r²SCAN gives Bi at the coincidence-site interface formed by Cu(111) and wurtzite-type AlN(0001) with Al termination (areal solute density 1/0.72 nm⁻², commensurate 13:9 surface cells, θ = 13.9°, ε(AlN) = -2.2%, -2.2%) (remark: not checked against measurements; an idealized interface, with no sites tried inside the AlN) an energy change on moving the solute from a substitutional site in bulk Cu to the most stable segregation site of -0.90 eV. HSE06 at r2SCAN's lattice predicts that In on Zn's site next to Li on Zn's site in zinc-blende ZnSe (F-43m) (charge 0, Cs symmetry) has a mean Li–Se distance over 4 neighbors of the defect Li atom in a 64-site cell with one k-point of 2.448 Å. transition-state theory with Eckart tunneling on CCSD(T)//ωB97X-D3(BJ) gives the vapor-phase conversion of RhCl3 into Rh(SiH3)2Cl3 via Si2H6 oxidative addition (remark: the same calculation in ωB97M-V missed its lab check on rates; in ωB97M-V at 300 °C it's limited by collisions, so only an upper bound; a ground state's spin is unsure; one step's saddle wasn't found in DFT; needs a change of spin, so may be far slower; overstated, as the saddle lies below the reactants; may be far slower at low pressure; a path in another spin may be far faster; its basis overbinds saddles with such heavy atoms, so the barrier is probably too low) a log₁₀ k∞ at 100 °C (triplet PES, k∞ in cm³ molec⁻¹ s⁻¹) of -9.5, a log₁₀ k∞ at 200 °C (triplet PES, k∞ in cm³ molec⁻¹ s⁻¹) of -9.4, a log₁₀ k∞ at 300 °C (triplet PES, k∞ in cm³ molec⁻¹ s⁻¹) of -9.4 and a log₁₀ k∞ at 400 °C (triplet PES, k∞ in cm³ molec⁻¹ s⁻¹) of -9.4. HSE predicts that Au on Mg's site in MgZnO2 (Pmc21) (an ordered alloy, with the pure elements as reservoirs) (remark: not checked against measurements) has an energy of defect formation with the Fermi level at the gap centre of 7.73 eV, an equilibrium charge state for a mid-gap Fermi level of 0.00 e, a formation energy E_f of the defect with charge +1 for a Fermi level at the top of the valence band of 6.58 eV, a formation energy E_f of the defect with charge 0 for a Fermi level at the top of the valence band of 7.73 eV and a formation energy E_f of the defect with charge -1 for a Fermi level at the top of the valence band of 9.80 eV. PBEsol ΔSCF on HSE06 geometries gives a Si atom (bonded to 2 O at 1.61 to 1.62 Å and 2 Si at 2.30 to 2.33 Å; bonded to the added O; 1.1 Å into the Si from the interface) at interstitial O (charge 0; 0.7 Å into the Si from the interface) in a stack of SiO2 on Si(110) (remark: atoms' shifts narrowly missed their lab check; one small model of the interface; the frozen core made Si's shifts 12% too large in test molecules) a ΔBE (Si 2p, same atom, with defect minus without) of 0.42 eV, a ΔEB^initial(Si 2p) vs. the same atom without the defect of 0.07 eV and a final-state contribution to the Si 2p core-level shift relative to the same atom without the defect of 0.35 eV. HSE06 on r2SCAN geometries gives an O atom (bonded to 2 In and 1 Ga at 1.84 to 2.13 Å) in a-InGaO (In:Ga = 2:1) (defect-free quenched configuration #3) (remark: such values missed their lab check; a learned potential made the glass) a nuclear quadrupole coupling constant C_Q of ¹⁷O of 3.14 MHz. DD-PBE0 + transition-state theory with r2SCAN prefactors predicts that H_i in a-In-Ga-O (In:Ga = 1:1) (sample #1, 180 atoms) (remark: a learned potential made the glass; the activation energy is too high, to judge by measurements) has a defect diffusivity at 100 °C in charge state +1, as log10(D in cm²/s) of -19.5, a defect diffusivity at 200 °C in charge state +1, as log10(D in cm²/s) of -15.5, a defect diffusivity at 300 °C in charge state +1, as log10(D in cm²/s) of -13.0 and a defect diffusivity at 400 °C in charge state +1, as log10(D in cm²/s) of -11.4. LAK on r2SCAN geometries predicts that GaAlAs2 in the P-4m2 structure with 12.5% C occupancy of the Ga sublattice (1.4×10²¹ cm⁻³) (ordered-alloy model without spin-orbit coupling, periodic arrangement of neutral dopant atoms, undoped bulk r2SCAN cell dimensions) (remark: not checked against measurements; its carriers are neither clearly free nor bound) has a calculated mean energy of the minority-spin in-gap impurity band above the valence band maximum of 1.51 eV, a calculated bottom of the in-gap minority-spin impurity band, measured from the valence band maximum of 0.90 eV, a calculated upper limit of the minority-spin band of impurity gap states above the valence-band maximum (VBM) of 1.69 eV, a percentage occupancy of the spin-down (minority) impurity band in the gap of 13 %, a C character of the minority-spin in-gap impurity band of 20 % and a projection of the spin-down (minority) in-gap impurity band onto the atoms adjacent to C of 36 %. rev-vdW-DF2 gives MoO2I2 adsorbed on the Mo(321) surface precovered with 16.2 × 10^14 B atoms/cm² (supercell area of 1.11 nm²) (remark: it may split as it lands; the search may have missed a lower arrangement of the layer) a longest Mo-O bond length in the adsorbate of 2.13 Å. r²SCAN predicts that wurtzite CdS (P63mc) with Ga on 6.25% of the Cd sites (1.2×10²¹ cm⁻³) (periodic array of neutral dopants, at the undoped r2SCAN+rVV10 lattice, no spin-orbit coupling) (remark: not checked against measurements) has a Fermi energy measured from the bottom of the conduction band in the dopant-free host with as many added electrons and a uniform neutralizing background of 1.357 eV. optB88-vdW//rev-vdW-DF2 gives Co(tmeda)Cl2 adsorbed on Si-terminated CoSi2(111) precovered with 8.1 Cl per nm² (1.49 nm² cell, tmeda: tetramethylethylenediamine) (remark: the same calculation in rev-vdW-DF2 missed its lab check on clean surfaces; the surface itself rearranges; an adsorbed state may be short-lived; the clean surface was searched harder than the layer; it binds differently on the clean surface) an adsorption energy relative to that on the clean surface (positive = destabilized) of 1.21 eV. r2SCAN+rVV10 gives boron- and lanthanum-codoped wurtzite AlN, with 4.17% and 4.17% of cation sites occupied, respectively (stress-free, single Al44B2La2N48 special quasirandom structure, collective polarization reversal through the hexagonal-BN-like intermediate) (remark: not checked against measurements) an activation barrier for ferroelectric switching of 300.7 meV per formula unit, an energy of the switched state relative to the initial state, with the dopant sites unchanged of -9.9 meV per formula unit and a ½ΔP on switching, c-axis component of 134.0 μC/cm². HSE06 + one-dimensional multiphonon theory predicts that a Mg substitutional on Hf (Mg_Hf) in ferroelectric orthorhombic hafnium oxide (M_tot = 1 μ_B at q = -1, M_tot = 0 μ_B at q = -2) (remark: one charge is never the lowest (negative U); from an extrapolated curve; near or past the s-wave limit, so it only shows fast capture; such values missed their lab check badly, and real capture can be far faster) has a σp(T = 300 K) for direct multiphonon capture of a hole at a defect of charge -2 of 7e-13 cm², a σp(T = 150 K) for direct multiphonon capture of a hole at a defect of charge -2 of 1.6e-12 cm², a σp(T = 450 K) for direct multiphonon capture of a hole at a defect of charge -2 of 4.1e-13 cm², a Cp (300 K, direct multiphonon capture, defect charge q = -2 before capture) of 4.4e-06 cm³/s and an activation energy of the hole capture cross section near 300 K for charge state -2 of -0.03 eV. r2SCAN+rVV10//rev-vdW-DF2 gives CH3N(CH3)CH2C(CH3)O adsorbed on the Al-terminated Ni2Al3(10-11) surface (remark: the same calculation in rev-vdW-DF2 missed its lab check) an adsorption energy E_ads (negative = bound) of -3.34 eV and a formation energy relative to CH4(g), H2O(g), NH3(g) and H2(g) of 2.76 eV. ωB97X-D3(BJ) gives the gas-phase protolysis Nb((CH3)3CN)(N(CH3)2)3 + N2H4 → Nb((CH3)3CN)(N(CH3)2)2(NH2NH) + HN(CH3)2 a Nb-N bond length in the first product (bond formed by the reaction) of 2.00 Å, a Mayer bond order of the new Nb-N bond in the first product of 0.93, a Hirshfeld atomic charge of niobium in product 1 of 0.77 e, a newly formed H–N bond distance in product 2 of 1.01 Å and a Mayer bond order of the new H-N bond in the second product of 0.98. r²SCAN predicts that a Ga atom (bonded to 4 O; 3.20 Å from the defect) at interstitial H (charge -1; as a hydroxyl; nearest metals Ga at 2.3 Å, Ga at 2.4 Å, Ga at 2.6 Å, Ga at 2.7 Å and Ga at 2.8 Å) in non-crystalline In–Ga–Zn oxide with [In]:[Ga]:[Zn] = 1:4:1 (remark: such values missed their lab check; a learned potential made the glass; metals trap two of the electrons, and in HSE06 such forms are almost never as stable as charge +1; includes a lasting rearrangement of the glass) has a ⁷¹Ga quadrupolar coupling constant C_Q of 20.4 MHz and a ηQ of 0.75. rev-vdW-DF2 gives HCOOH* dissociation to HCOO* and H* on the Ru(10-15) surface with 1.8 preadsorbed EtCp ligands per nm² (supercell area of 1.69 nm²) (remark: this method missed its lab check on clean surfaces' barriers; the clean surface's cell may differ in width) a difference in gas-referenced transition-state energy between the covered and clean surfaces (covered − clean) of -0.02 eV. r2SCAN on r2SCAN+rVV10 geometries predicts that a Hf atom (bonded to 4 I, and to Ge of the surface) of intact adsorbed HfI4 on bare Ge(100), with buckled dimers (p(2×2)) (coverage 0.78 per nm²) (remark: less sure, as electrons probably drifted into a level that the hole pulls down) has a final-state Bader charge of Hf, including the core-hole charge of 1.48 e and an adsorbate's uptake of Bader electrons in response to core ionisation (overstates the charge transfer) of 0.68. r2SCAN+rVV10 predicts that an O vacancy near the interface of amorphous SiO2 on rutile SnO2(101) (1.9 Å into the rutile SnO2 from interface 1, total charge 0, reaction: the O vacancy + H2 → 2 H on its cations) (remark: one path at one site in one model; the H2 is bound to the site; not checked against measurements) has an ETS − EIS of 0.13 eV, an ETS − EFS of 1.49 eV and a ΔE_rxn of -1.37 eV. r2SCAN+rVV10 gives the reaction Ge-O-H* + SiCl4 → Ge-O-SiCl3* + HCl (next cycle's ligand exchange; following O-H* + GeCl4 → O-GeCl3* + HCl and then O-GeCl3* + H2O → O-GeCl2(OH)* + HCl and then O-GeCl2(OH)* + H2O → O-GeCl(OH)2* + HCl and then O-GeCl(OH)2* + H2O → O-Ge(OH)3* + HCl; the grafted Ge is bonded to one O of the surface) on α-cristobalite SiO2(101) slab with 4.9 single Si–OH groups per square nanometer of surface (cell area 1.63 nm²) a d(Si–O) of the new bond in the product of 1.61 Å. LDA predicts that a bilayer of GaSe-type Ga2SSe (Se-Ga-Ga-S from the bottom) on GaS midway between AbbA BccB and AbbA CaaC stacking (stacking listed bottom to top, anions in uppercase, layers strained to a common in-plane lattice constant) (remark: not checked against measurements) has an E_rel (reference: AbbA BccB stacking) of 10.92 meV per unit cell, a vertical distance between the nearest atomic planes of adjacent layers of 3.221 Å and a potential step (top vacuum minus bottom vacuum) of -204.1 mV. B3LYP-D4/C-PCM with 12 explicit outer waters predicts that aqueous [Cd(C2H8N2)2(H2O)2]²⁺ (octahedral, singlet, ligand bound by 4 amine N; ligand, in any protonation state: ethylenediamine) has an average bond distance between Cd and the amine N of the ligand of 2.368 Å, a mean Cd–O(water) bond distance of 2.433 Å, a H-bond count with outer waters (solute as donor) of 6 and a total number of HBs accepted from the outer solvating waters of 2. HSE06-D3(BJ)//r2SCAN+rVV10 predicts that the reaction Sr* + 2 F* + 2 CF3COOH(g) → Sr vacancy + Sr(CF3COO)2(g) + 2 HF(g) at a top Sr atom (originally bonded to 7 F) on SrF2(111) (1.29 nm² supercell) (remark: r2SCAN+rVV10 missed its lab check on which materials etch) has an energy change of the overall reaction per etched atom of 5.51 eV. r2SCAN on r2SCAN+rVV10 geometries predicts that a C atom (in C4H10AlO; bonded to H, O and 2 C) of the adsorbed product of the step O-H* + AlMe2(OiPr) → O-AlMe(OiPr)* + CH4 on hydroxylated hexagonal La2O3(0001) (10.0 OH/nm²) (0.83 nm⁻² coverage) (remark: one of several forms of this termination; the surface is metastable, as it has a lower form; the product may have lower forms; a little less sure, as it converged slowly) has a final-state Bader charge of C, including the core-hole charge of -0.54 e and an adsorbate's uptake of Bader electrons in response to core ionisation (overstates the charge transfer) of 0.11.